Computed values

Bi3SbSeTe5 (space group Cm, No. 8), (100) plane strained biaxially by +1% by PBE+D3 -> E_strain 1.450 meV/atom, avg. in-plane stress (+ = tension) 0.697 GPa
InAl2N3 (space group Cmc21, No. 36), [001] axis strained uniaxially by -0.75% by r²SCAN -> E_strain 0.532 meV/atom, uniaxial stress (tension positive) -1.751 GPa
Al2PAs (space group Cm), +1% uniaxial strain along [100], other dimensions held by LAK (remark: doubtful: it includes the strain energy of another functional's geometry) -> E_strain -1.366 meV/atom
B3 aluminum arsenide, (001) plane strained biaxially by -4.5% by GFN1-xTB (tight binding) -> E_strain 24.92 meV/atom, avg. in-plane stress (+ = tension) -4.422 GPa